Formula & Space group & Case & Method & Remark & Result \\
\hline
α-cristobalite SiO$_2$(101) surface with 4.9 single silanol groups per nm² & - & band of the bend of CH bonded to two C and Ru (mixed with the C-C stretch of CH bonded to two C and Ru; the 3rd highest in wavenumber of 6 such; 2 modes per cell) at the reacting site before the step O-Ru(C5H5)(CO)2* + H2O → O-Ru(OH)(CO)2* + CpH (earlier: RuCpEt(CO)2 binds at O-H and loses Et as C2H6), 1.6 nm² per periodic cell & rev-vdW-DF2 & such values missed their lab check in r2SCAN+rVV10 & intensity-weighted centroid of the harmonic frequencies 1051 cm^-1 \\
Hf & No. 194 & W on Hf's site at the I2 stacking fault on (0001) & DFT-r2SCAN & this method missed its lab check; a lower structure may be missing & Δγ per 1% of sites (dilute random solution estimate) -16.1 mJ/m² \\